Formula; Case; Theory; Remark; Result
isoferroplatinum (FePt3); +1.6% biaxial strain in (001), no Poisson relaxation; r²SCAN; "not the ground state; without LO-TO splitting"; highest phonon wavenumber at q = 0 (without LO–TO splitting) 173 cm⁻¹
HP3-silicon disulfide; [110]–[001] shear strain: +2.25%; r²SCAN; -; "total energy per atom referenced to zero strain 1.282 meV atom⁻¹; stress in shear 0.816 GPa"